With r²SCAN shifted to the HSE06 gap, we obtain for Rb2Ti2O5 (rubidium dititanate) in C2/m a refractive index at long wavelengths of 1.83, an electronic permittivity of 3.37, a refractive index at 589 nm of 1.87, a birefringence at long wavelengths of 0.126, a birefringence at 589 nm of 0.133 and a Abbe number of 33. Calculations on Mg2RuZn3 in R-3m with r2SCAN yield a resistivity times mean free path along worst axis of 20.7 ×10⁻¹⁶ Ω m². With r2SCAN, we obtain for Au5PdZn2 in Pbam an interband ε2 (3 eV) of 11 and an interband ε2 (5 eV) of 5.4. With r²SCAN+U+rVV10, we obtain for FeO6Si2 in C2/c a volume of 11.9 Å³/atom. Calculations on Ga2MgMnRh4 in P4/mmm with r2SCAN yield an electrons per atom (filled shells, Ga 4p) of 2.3 and a band centre from the Fermi level (filled shells, Ga 4p) of -3.76 eV. With r²SCAN+rVV10, we obtain for AsAu2BaSe4 in I222 a nearest neighbours (Au–Se) of 2.45 Å, a nearest neighbours (As–Se) of 2.49 Å and a nearest neighbours (Ba–Se) of 3.38 Å. With r²SCAN shifted to the HSE06 gap, we obtain for N8Na4Np3Zn in R-3m a refractive index at long wavelengths of 2.65, an electronic permittivity of 7.01, a refractive index at 589 nm of 2.92, a birefringence at long wavelengths of 0.615, a birefringence at 589 nm of 0.814 and an onset of direct absorption at 1 per μm of 2.39 eV. With r2SCAN, we obtain for In5La2Mg in I4/mmm a nearest neighbours (In–In) of 3.35 Å, a nearest neighbours (La–In) of 3.35 Å and a nearest neighbours (Mg–In) of 3.35 Å.